Simulation summary

trigonal ordered AlAs0.5Sb0.5 (P3m1, no. 156) was studied in GGA-PBEsol, where its elastic stiffness constant C33 equals 126.3 GPa and its elastic stiffness constant C44 equals 25.68 GPa. rhombohedral GaInS3 (R-3, no. 148) was studied in GGA-PBEsol, where its elastic stiffness constant C33 equals 133.8 GPa, its elastic stiffness constant C44 equals 21.60 GPa, its largest normal-mode wavenumber at the simulation cell's Brillouin-zone center equals 348.6 1/cm, its isotropic Poisson ratio (VRH) equals 0.351, its longitudinal acoustic velocity (polycrystalline average) equals 5.152 km s⁻¹ and its polycrystalline transverse sound velocity equals 2.468 km s⁻¹. K2O (P-3) was studied in GGA-PBE, where its elastic stiffness constant C33 equals 24.79 GPa and its elastic stiffness constant C44 equals 9.30 GPa. Within GGA-PBEsol, hexagonal LiBaPdH3 (P6_3/mmc, no. 194) is found to have an elastic stiffness constant C33 of 119.6 GPa, an elastic stiffness constant C44 of 9.37 GPa, a largest normal-mode wavenumber at the simulation cell's Brillouin-zone center of 1501 1/cm, an isotropic Poisson ratio (VRH) of 0.306, a longitudinal acoustic velocity (polycrystalline average) of 3.768 km s⁻¹ and a polycrystalline transverse sound velocity of 1.993 km s⁻¹. Within GGA-PBE, Be3ZnSSe3 (R3m) is found to have an elastic stiffness constant C33 of 151.1 GPa and an elastic stiffness constant C44 of 41.39 GPa. Within GGA-PBE, tetragonal NiCuAl2 (P4/mmm, no. 123) is found to have an elastic stiffness constant C33 of 170.4 GPa and an elastic stiffness constant C44 of 106.5 GPa. Sn2SiGe3 (P3m1) was studied in GGA-PBEsol, where its elastic stiffness constant C33 equals 124.4 GPa, its elastic stiffness constant C44 equals 32.72 GPa, its isotropic Poisson ratio (VRH) equals 0.247, its empirical Vickers hardness estimate equals 5.533 GPa, its longitudinal acoustic velocity (polycrystalline average) equals 4.612 km s⁻¹ and its polycrystalline transverse sound velocity equals 2.675 km s⁻¹. Within GGA-PBEsol, InSc3O6 (R3) is found to have an elastic stiffness constant C33 of 244.5 GPa, an elastic stiffness constant C44 of 78.29 GPa, a largest normal-mode wavenumber at the simulation cell's Brillouin-zone center of 629.7 1/cm, an isotropic Poisson ratio (VRH) of 0.314, a longitudinal acoustic velocity (polycrystalline average) of 7.649 km s⁻¹ and a polycrystalline transverse sound velocity of 3.982 km s⁻¹. Within GGA-PBEsol, Mo3AlC2 MAX phase is found to have an elastic stiffness constant C33 of 376.4 GPa, an elastic stiffness constant C44 of 121.2 GPa and an isotropic Poisson ratio (VRH) of 0.287. tetragonal AlIn2Ga2P5 (I-4m2, no. 119) was studied in r2SCAN+rVV10, where its elastic stiffness constant C33 equals 124.1 GPa, its elastic stiffness constant C44 equals 56.48 GPa and its largest normal-mode wavenumber at the simulation cell's Brillouin-zone center equals 443.8 1/cm. WGeSi (I4mm) was studied in GGA-PBEsol, where its elastic stiffness constant C33 equals 455.8 GPa and its elastic stiffness constant C44 equals 177.7 GPa. Within PBE+D3(BJ), rhombohedral In2Ga2Te3S (R3m, no. 160) is found to have an elastic stiffness constant C33 of 37.17 GPa, an elastic stiffness constant C44 of 13.14 GPa, a largest normal-mode wavenumber at the simulation cell's Brillouin-zone center of 245.1 1/cm and an isotropic Poisson ratio (VRH) of 0.255. Within r2SCAN+rVV10, rhombohedral Sn2ZrTiO6 (R3m, no. 160) is found to have an elastic stiffness constant C33 of 161.9 GPa, an elastic stiffness constant C44 of 32.76 GPa, a largest normal-mode wavenumber at the simulation cell's Brillouin-zone center of 799.1 1/cm, an isotropic Poisson ratio (VRH) of 0.341, a longitudinal acoustic velocity (polycrystalline average) of 5.655 km s⁻¹ and a polycrystalline transverse sound velocity of 2.781 km s⁻¹. hexagonal MoSiC2 (P6_3mc, no. 186) was studied in GGA-PBE, where its elastic stiffness constant C33 equals 422.8 GPa, its elastic stiffness constant C44 equals 54.81 GPa, its isotropic Poisson ratio (VRH) equals 0.322, its longitudinal acoustic velocity (polycrystalline average) equals 7.851 km s⁻¹, its polycrystalline transverse sound velocity equals 4.025 km s⁻¹ and its θ_D^el equals 590.5 K. rhombohedral SnBiSbTe4 (R3m, no. 160) was studied in LDA, where its elastic stiffness constant C33 equals 53.44 GPa, its elastic stiffness constant C44 equals 37.59 GPa and its isotropic Poisson ratio (VRH) equals 0.236. Within LDA, rhombohedral GeBiSbSe4 (R3m, no. 160) is found to have an elastic stiffness constant C33 of 61.31 GPa, an elastic stiffness constant C44 of 39.26 GPa and an isotropic Poisson ratio (VRH) of 0.234.